compound  space group  method  volume per atom [Å³/atom]
La2Rh2PdGa3  Amm2  r²SCAN  21